DFT results

AgZn₂GaS₄ [Aem2, #39]; DFT (PBEsol); relative energy E_rel (reference: I-42m ordering) 21.00 meV atom⁻¹
LiZn₂ScO₄ [I-4, #82]; AM05 (remark: doubtful: it includes the strain energy of another functional's geometry); relative energy E_rel (reference: I-42m ordering) -1.426 meV atom⁻¹
Ag₂HgSnTe₄ [Amm2, #38]; SevenNet-0 (machine-learned potential); relative energy E_rel (reference: I-42m ordering) 16.82 meV atom⁻¹
Zn₂CrS₄ [Aem2, #39]; BEEF-vdW (remark: doubtful: it includes the strain energy of another functional's geometry); relative energy E_rel (reference: I-42m ordering) 114.7 meV atom⁻¹
BaLi₂GeS₄ [I-4, #82]; PET-OMat-S (machine-learned potential); relative energy E_rel (reference: I-42m ordering) 150.1 meV atom⁻¹
Cu₂GaAlS₄ [Ama2, #40]; PBEsol+D3(BJ)+U (remark: doubtful: it includes the strain energy of another functional's geometry); relative energy E_rel (reference: I-42m ordering) 44.04 meV atom⁻¹
Mg₂CuGaSe₄ [Aem2, #39]; hybrid DFT (HSE06); relative energy E_rel (reference: I-42m ordering) 14.11 meV atom⁻¹
CuZn₂AlTe₄ [Aem2, #39]; optB86b-vdW (remark: doubtful: it includes the strain energy of another functional's geometry); relative energy E_rel (reference: I-42m ordering) 9.338 meV atom⁻¹
MgAgZn₂Se₄ [C2, #5]; SevenNet-l3i5 (machine-learned potential); relative energy E_rel (reference: I-42m ordering) -8.681 meV atom⁻¹
MnFe3N4 [Amm2]; MACE-MPA-0 (machine-learned potential); relative energy E_rel (reference: I-42m ordering) -13.57 meV atom⁻¹
Cu₂ZnGeTe₄ [Aem2, #39]; hybrid DFT (HSE06) (remark: doubtful: it includes the strain energy of another functional's geometry); relative energy E_rel (reference: I-42m ordering) 3.383 meV atom⁻¹
Cd₄AsSe₂I [Aem2, #39]; B1WC (remark: doubtful: it includes the strain energy of another functional's geometry); relative energy E_rel (reference: I-42m ordering) 4.249 meV atom⁻¹
ordered InAs₀.₂₅Sb₀.₇₅ [Pc, #7]; HSE12s (remark: doubtful: it includes the strain energy of another functional's geometry); relative energy E_rel (reference: I-42m ordering) 2.540 meV atom⁻¹
Cu₂CdGeTe₄ [P1, #1]; AM05 (remark: doubtful: it includes the strain energy of another functional's geometry); relative energy E_rel (reference: I-42m ordering) 52.73 meV atom⁻¹
SnHg₃S₄ [Amm2, #38]; DFT (r2SCAN) (remark: doubtful: it includes the strain energy of another functional's geometry); relative energy E_rel (reference: I-42m ordering) 10.68 meV atom⁻¹
Rb₂CdPbTe₄ [P4/nbm, #125]; DFT (r2SCAN); relative energy E_rel (reference: I-42m ordering) 3.968 meV atom⁻¹
AgHg₂InSe₄ [Ama2, #40]; DFT-LDA (remark: doubtful: it includes the strain energy of another functional's geometry); relative energy E_rel (reference: I-42m ordering) 6.480 meV atom⁻¹
Cu₂HgSnTe₄ [Ama2, #40]; BEEF-vdW; relative energy E_rel (reference: I-42m ordering) 11.21 meV atom⁻¹
MgTl₂HfTe₄ [P4/nbm, #125]; hybrid DFT (HSE06) (remark: doubtful: it includes the strain energy of another functional's geometry); relative energy E_rel (reference: I-42m ordering) 4.184 meV atom⁻¹
Cu₂GaAlSe₄ [Aem2, #39]; Hartree-Fock (remark: doubtful: it includes the strain energy of another functional's geometry); relative energy E_rel (reference: I-42m ordering) 31.65 meV atom⁻¹
Cs₄SrCaMg₂Bi₄ [C2, #5]; hybrid DFT (HSE06) (remark: doubtful: it includes the strain energy of another functional's geometry); relative energy E_rel (reference: I-42m ordering) -9.103 meV atom⁻¹
Li₃AgI₄ [Pmm2, #25]; PBEsol+D3(BJ) (remark: doubtful: it includes the strain energy of another functional's geometry); relative energy E_rel (reference: I-42m ordering) 0.128 meV atom⁻¹
ZnIn₂SnP₄ [Amm2, #38]; WC (remark: doubtful: it includes the strain energy of another functional's geometry); relative energy E_rel (reference: I-42m ordering) 23.82 meV atom⁻¹
AgCd₂GaO₄ [Ama2, #40]; SCAN (remark: doubtful: it includes the strain energy of another functional's geometry); relative energy E_rel (reference: I-42m ordering) 43.71 meV atom⁻¹
AgCuAl₂Se₄ [Amm2, #38]; DFT (r2SCAN); relative energy E_rel (reference: I-42m ordering) 10.43 meV atom⁻¹
ordered Mg₀.₂₅Cd₀.₇₅Te [Pc, #7]; PET-OMat-S (machine-learned potential); relative energy E_rel (reference: I-42m ordering) 0.316 meV atom⁻¹
CdHg3S4 [Pmm2]; revPBE0 (remark: doubtful: it includes the strain energy of another functional's geometry); relative energy E_rel (reference: I-42m ordering) -0.082 meV atom⁻¹
SrCu₂SiS₄ [I-4, #82]; PET-OMat-S (machine-learned potential); relative energy E_rel (reference: I-42m ordering) 111.5 meV atom⁻¹
Cu₂ZnZrSe₄ [Aem2, #39]; DFT (PBEsol); relative energy E_rel (reference: I-42m ordering) 56.58 meV atom⁻¹
Cu₂MoSe₄ [C2, #5]; r2SCAN+rVV10; relative energy E_rel (reference: I-42m ordering) 90.23 meV atom⁻¹
MgHgZn₂Te₄ [Aem2, #39]; r2SCAN-L (remark: doubtful: it includes the strain energy of another functional's geometry); relative energy E_rel (reference: I-42m ordering) -3.101 meV atom⁻¹
silver zinc tin sulfide [Ama2, #40]; hybrid DFT (HSE06) (remark: doubtful: it includes the strain energy of another functional's geometry); relative energy E_rel (reference: I-42m ordering) 11.44 meV atom⁻¹